Simulation summary

Co3Ni2Cu intermetallic (P4mm, no. 99) by vdW-DF-C09 -> magnetic moment per atom 1.0 μB/atom
MnAu3Mg intermetallic (P21/m, no. 11) by GGA-PBEsol -> magnetic moment per atom 0.8 μB/atom